## InLiCl2 (Ima2)
r2SCAN+rVV10 results
electron density of states mass: 1.1 m_e
effective density of conduction states at 300 K: 2.8e+19 per cm³
distance to the next conduction band: 1.38 eV
hole mass: 0.89 m_e
hole density of states mass: 1.8 m_e
effective density of valence states at 300 K: 5.9e+19 per cm³

## BiSbTe2S (R3m)
r2SCAN+rVV10 results
electron density of states mass: 0.12 m_e
effective density of conduction states at 300 K: 1.1e+18 per cm³
distance to the next conduction band: 0.56 eV
hole mass: 0.24 m_e
hole density of states mass: 0.22 m_e
effective density of valence states at 300 K: 2.7e+18 per cm³

## Mn(PO4)F (P-1)
r2SCAN+U results
electron density of states mass: 3.2 m_e
effective density of conduction states at 300 K: 1.4e+20 per cm³
distance to the next conduction band of its spin: 1.23 eV
distance to the conduction bottom of the other spin: 1.65 eV
hole mass: 3.6 m_e
hole density of states mass: 4.1 m_e

## ZnK2H4 (Pnma)
r2SCAN results
electron density of states mass: 1.6 m_e
effective density of conduction states at 300 K: 5.3e+19 per cm³
distance to the next conduction band: 0.00 eV
hole mass: 2.2 m_e
hole density of states mass: 3.5 m_e
effective density of valence states at 300 K: 1.7e+20 per cm³

## VMnK2F6 (Fm-3m)
r2SCAN+U results
electron density of states mass: 0.34 m_e
effective density of conduction states at 300 K: 5e+18 per cm³
distance to the next conduction band of its spin: 2.47 eV
distance to the conduction bottom of the other spin: 0.14 eV
hole mass: 20 m_e
hole density of states mass: 27 m_e

## C26H42Si2 (P-1)
r2SCAN+rVV10 results
electron density of states mass: 7.4 m_e
effective density of conduction states at 300 K: 5e+20 per cm³
distance to the next conduction band: 0.00 eV
hole mass: 5.9 m_e
hole density of states mass: 7.5 m_e
effective density of valence states at 300 K: 5.2e+20 per cm³

## GaP3O9 (P21/c)
r2SCAN results
electron density of states mass: 0.56 m_e
effective density of conduction states at 300 K: 1e+19 per cm³
distance to the next conduction band: 0.40 eV
hole mass: 8.2 m_e
hole density of states mass: 8.7 m_e
effective density of valence states at 300 K: 6.4e+20 per cm³

## PtLaCl (R-3m)
r2SCAN+rVV10 results
electron density of states mass: 10 m_e
effective density of conduction states at 300 K: 8.5e+20 per cm³
distance to the next conduction band: 0.12 eV
hole mass: 2.3 m_e
hole density of states mass: 8.3 m_e
effective density of valence states at 300 K: 6e+20 per cm³

## orthorhombic Ti3Bi4O12 (Aea2)
r2SCAN results
electron density of states mass: 2.5 m_e
effective density of conduction states at 300 K: 9.7e+19 per cm³
distance to the next conduction band: 0.00 eV
hole mass: 1.8 m_e
hole density of states mass: 2.1 m_e
effective density of valence states at 300 K: 7.7e+19 per cm³

## Sr(IO3)2 (P-1)
r2SCAN results
electron density of states mass: 3.6 m_e
effective density of conduction states at 300 K: 1.7e+20 per cm³
distance to the next conduction band: 0.00 eV
hole mass: 7.9 m_e
hole density of states mass: 9.6 m_e
effective density of valence states at 300 K: 7.4e+20 per cm³

## C8H2O4F4·2H2O (P21/c)
r2SCAN+rVV10 results
electron density of states mass: 12 m_e
effective density of conduction states at 300 K: 1.1e+21 per cm³
distance to the next conduction band: 0.00 eV
hole mass: 6.0 m_e
hole density of states mass: 6.6 m_e
effective density of valence states at 300 K: 4.3e+20 per cm³

## InBaSiH (P3m1)
r2SCAN results
electron density of states mass: 1.1 m_e
effective density of conduction states at 300 K: 2.8e+19 per cm³
distance to the next conduction band: 1.29 eV
hole mass: 0.34 m_e
hole density of states mass: 0.62 m_e
effective density of valence states at 300 K: 1.2e+19 per cm³

## NdS2 (P21/c)
r2SCAN results
electron density of states mass: 0.39 m_e
effective density of conduction states at 300 K: 6.2e+18 per cm³
distance to the next conduction band: 1.39 eV
hole mass: 0.45 m_e
hole density of states mass: 1.8 m_e
effective density of valence states at 300 K: 6e+19 per cm³

## Al2BiTe4 (I4/m)
r2SCAN+rVV10 results
electron density of states mass: 2.0 m_e
effective density of conduction states at 300 K: 7.2e+19 per cm³
distance to the next conduction band of its spin: 1.11 eV
hole mass: 0.80 m_e
hole density of states mass: 2.2 m_e
effective density of valence states at 300 K: 7.9e+19 per cm³

## NaErSe2 (R-3m)
r2SCAN results
electron density of states mass: 1.4 m_e
effective density of conduction states at 300 K: 4e+19 per cm³
distance to the next conduction band: 2.38 eV
hole mass: 0.73 m_e
hole density of states mass: 1.5 m_e
effective density of valence states at 300 K: 4.6e+19 per cm³

## LuB6O9(OH)3 (R3c)
r2SCAN results
electron density of states mass: 0.70 m_e
effective density of conduction states at 300 K: 1.5e+19 per cm³
distance to the next conduction band: 1.01 eV
hole mass: 9.7 m_e
hole density of states mass: 15 m_e
effective density of valence states at 300 K: 1.4e+21 per cm³

## Cu2YGdO2Se2 (P4mm)
r2SCAN results
electron density of states mass: 0.30 m_e
effective density of conduction states at 300 K: 4.1e+18 per cm³
distance to the next conduction band of its spin: 0.41 eV
hole mass: 0.87 m_e
hole density of states mass: 2.4 m_e
effective density of valence states at 300 K: 9.6e+19 per cm³

## SnCrPdO6 (P42nm)
r2SCAN results
electron density of states mass: 14 m_e
effective density of conduction states at 300 K: 1.3e+21 per cm³
distance to the next conduction band of its spin: 0.00 eV
hole mass: 11 m_e
hole density of states mass: 15 m_e
effective density of valence states at 300 K: 1.4e+21 per cm³

## hexagonal antiperovskite BiBa3N
r2SCAN+rVV10 results
electron density of states mass: 0.82 m_e
effective density of conduction states at 300 K: 1.9e+19 per cm³
distance to the next conduction band: 0.00 eV
hole mass: 0.31 m_e
hole density of states mass: 0.31 m_e
effective density of valence states at 300 K: 4.3e+18 per cm³

## Na2PrSmSe4 (P2/m)
r2SCAN+rVV10 results
electron density of states mass: 0.89 m_e
effective density of conduction states at 300 K: 2.1e+19 per cm³
distance to the next conduction band: 0.03 eV
hole mass: 1.1 m_e
hole density of states mass: 3.5 m_e
effective density of valence states at 300 K: 1.6e+20 per cm³

## AgLaBaS3 (Cmcm)
r2SCAN+rVV10 results
electron density of states mass: 0.85 m_e
effective density of conduction states at 300 K: 2e+19 per cm³
distance to the next conduction band: 0.35 eV
hole mass: 1.2 m_e
hole density of states mass: 1.3 m_e
effective density of valence states at 300 K: 3.9e+19 per cm³

## PbMg6O8 (Fm-3m)
r2SCAN results
electron density of states mass: 0.38 m_e
effective density of conduction states at 300 K: 5.8e+18 per cm³
distance to the next conduction band: 3.33 eV
hole mass: 2.1 m_e
hole density of states mass: 11 m_e
effective density of valence states at 300 K: 8.8e+20 per cm³

## CeLa3Na4Se8 (R-3m)
r2SCAN+rVV10 results
electron density of states mass: 3.2 m_e
effective density of conduction states at 300 K: 1.4e+20 per cm³
distance to the next conduction band of its spin: 0.00 eV
distance to the conduction bottom of the other spin: 0.05 eV
hole density of states mass: 18 m_e
effective density of valence states at 300 K: 2e+21 per cm³

## Ni-struvite (NH4NiPO4·6H2O)
r2SCAN+U+rVV10 results
electron density of states mass: 14 m_e
effective density of conduction states at 300 K: 1.3e+21 per cm³
distance to the next conduction band of its spin: 0.00 eV
distance to the conduction bottom of the other spin: 0.25 eV
hole mass: 4.7 m_e
hole density of states mass: 2.8 m_e